Within DFT (PBE), ordered CsO3Br0.5Cl0.5 (space group Cm) is found to have a mean atomic volume of 20.2 Å3/atom.